Task: estimate the r²SCAN result for Sn3In6Ag in P21/m, #11.
Answer: bare plasma frequency ωpl 5.18 eV, Fermi-surface rms average of vF 8.22 ×10⁵ m/s, figure of merit ρ0λ 16.4 ×10⁻¹⁶ Ω m², minimum plasma energy ħω_p 4.73 eV, maximum plasma frequency 5.77 eV and ρ0λ along the best axis 13.8 ×10⁻¹⁶ Ω m²

Q: What does r²SCAN give for Sc6MgPd5 in Immm?
A: The bare plasma frequency ωpl is 4.18 eV, the Fermi-surface rms average of vF is 4.24 ×10⁵ m/s, the figure of merit ρ0λ is 12.9 ×10⁻¹⁶ Ω m², the minimum plasma energy ħω_p is 3.40 eV, the maximum plasma frequency is 4.64 eV and the ρ0λ along the best axis is 10.6 ×10⁻¹⁶ Ω m².

Q: What does r²SCAN give for Ba6RhPd2Pt in R3?
A: The bare plasma frequency ωpl is 2.44 eV, the Fermi-surface rms average of vF is 3.86 ×10⁵ m/s, the figure of merit ρ0λ is 32.9 ×10⁻¹⁶ Ω m², the minimum plasma energy ħω_p is 2.07 eV, the maximum plasma frequency is 3.05 eV and the ρ0λ along the best axis is 21.5 ×10⁻¹⁶ Ω m².

Task: estimate the r²SCAN result for Cu2AgZn2Ga2 in C2/m.
Answer: bare plasma frequency ωpl 7.72 eV, Fermi-surface rms average of vF 11.4 ×10⁵ m/s, figure of merit ρ0λ 9.77 ×10⁻¹⁶ Ω m², minimum plasma energy ħω_p 5.79 eV, maximum plasma frequency 8.73 eV and ρ0λ along the best axis 7.95 ×10⁻¹⁶ Ω m²

Q: What does r²SCAN give for Zn8Ga6Al in R-3?
A: The bare plasma frequency ωpl is 6.21 eV, the Fermi-surface rms average of vF is 9.37 ×10⁵ m/s, the figure of merit ρ0λ is 12.7 ×10⁻¹⁶ Ω m², the minimum plasma energy ħω_p is 5.96 eV, the maximum plasma frequency is 6.69 eV and the ρ0λ along the best axis is 11.2 ×10⁻¹⁶ Ω m².

Q: What does r²SCAN give for Cu2Ru2La3Ge4 in Immm, #71?
A: The bare plasma frequency ωpl is 2.61 eV, the Fermi-surface rms average of vF is 3.52 ×10⁵ m/s, the figure of merit ρ0λ is 26.9 ×10⁻¹⁶ Ω m², the minimum plasma energy ħω_p is 2.42 eV, the maximum plasma frequency is 2.72 eV and the ρ0λ along the best axis is 23.2 ×10⁻¹⁶ Ω m².

Task: estimate the r²SCAN result for Zn6Sr2Ba in P6/mmm, #191.
Answer: bare plasma frequency ωpl 4.95 eV, Fermi-surface rms average of vF 5.93 ×10⁵ m/s, figure of merit ρ0λ 13.2 ×10⁻¹⁶ Ω m², minimum plasma energy ħω_p 4.76 eV, maximum plasma frequency 5.05 eV and ρ0λ along the best axis 12.4 ×10⁻¹⁶ Ω m²

Q: What does r²SCAN give for Al3CuRh2 in Cmmm, #65?
A: The bare plasma frequency ωpl is 5.59 eV, the Fermi-surface rms average of vF is 6.37 ×10⁵ m/s, the figure of merit ρ0λ is 11.2 ×10⁻¹⁶ Ω m², the minimum plasma energy ħω_p is 4.78 eV, the maximum plasma frequency is 6.07 eV and the ρ0λ along the best axis is 9.68 ×10⁻¹⁶ Ω m².

Q: What does r²SCAN give for Ca3Mg4 in P63/m?
A: The bare plasma frequency ωpl is 3.60 eV, the Fermi-surface rms average of vF is 4.54 ×10⁵ m/s, the figure of merit ρ0λ is 18.6 ×10⁻¹⁶ Ω m², the minimum plasma energy ħω_p is 3.51 eV, the maximum plasma frequency is 3.76 eV and the ρ0λ along the best axis is 16.4 ×10⁻¹⁶ Ω m².

Q: What does r²SCAN give for IrPt2Ag in R-3m?
A: The bare plasma frequency ωpl is 5.89 eV, the Fermi-surface rms average of vF is 5.42 ×10⁵ m/s, the figure of merit ρ0λ is 8.28 ×10⁻¹⁶ Ω m², the minimum plasma energy ħω_p is 3.80 eV, the maximum plasma frequency is 6.69 eV and the ρ0λ along the best axis is 6.36 ×10⁻¹⁶ Ω m².

Q: What does r²SCAN give for RuTi4S8 in C2/m, #12?
A: The bare plasma frequency ωpl is 2.17 eV, the Fermi-surface rms average of vF is 2.80 ×10⁵ m/s, the figure of merit ρ0λ is 30.8 ×10⁻¹⁶ Ω m², the minimum plasma energy ħω_p is 1.47 eV, the maximum plasma frequency is 2.67 eV and the ρ0λ along the best axis is 21.2 ×10⁻¹⁶ Ω m².

Task: estimate the r²SCAN result for Sn3La10P3 in P-62m, #189.
Answer: bare plasma frequency ωpl 1.32 eV, Fermi-surface rms average of vF 1.59 ×10⁵ m/s, figure of merit ρ0λ 51.9 ×10⁻¹⁶ Ω m², minimum plasma energy ħω_p 1.30 eV, maximum plasma frequency 1.33 eV and ρ0λ along the best axis 49.1 ×10⁻¹⁶ Ω m²

Task: estimate the r²SCAN result for Ir2CoSc4 in R-3m, #166.
Answer: bare plasma frequency ωpl 2.53 eV, Fermi-surface rms average of vF 2.90 ×10⁵ m/s, figure of merit ρ0λ 24.7 ×10⁻¹⁶ Ω m², minimum plasma energy ħω_p 2.52 eV, maximum plasma frequency 2.54 eV and ρ0λ along the best axis 23.9 ×10⁻¹⁶ Ω m²

Q: What does r²SCAN give for Ni6Ga2N in P4/mmm?
A: The bare plasma frequency ωpl is 2.87 eV, the Fermi-surface rms average of vF is 2.15 ×10⁵ m/s, the figure of merit ρ0λ is 14.7 ×10⁻¹⁶ Ω m², the minimum plasma energy ħω_p is 2.39 eV, the maximum plasma frequency is 3.08 eV and the ρ0λ along the best axis is 12.7 ×10⁻¹⁶ Ω m².

Q: What does r²SCAN give for Pd5MgP2 in Immm, #71?
A: The bare plasma frequency ωpl is 4.24 eV, the Fermi-surface rms average of vF is 5.41 ×10⁵ m/s, the figure of merit ρ0λ is 15.6 ×10⁻¹⁶ Ω m², the minimum plasma energy ħω_p is 3.82 eV, the maximum plasma frequency is 4.64 eV and the ρ0λ along the best axis is 13.7 ×10⁻¹⁶ Ω m².

Task: estimate the r²SCAN result for Ba4In3Sn in Pmm2.
Answer: bare plasma frequency ωpl 1.51 eV, Fermi-surface rms average of vF 2.52 ×10⁵ m/s, figure of merit ρ0λ 60.5 ×10⁻¹⁶ Ω m², minimum plasma energy ħω_p 0.67 eV, maximum plasma frequency 1.81 eV and ρ0λ along the best axis 41.0 ×10⁻¹⁶ Ω m²